When CuAgGe2N2O2 in Pm, no. 6 is calculated with HSE (remark: doubtful: it includes the strain energy of another functional's geometry), the energy of mixing from CuGeNO and AgGeNO in the Pmc21 structure is -8.313 meV/atom.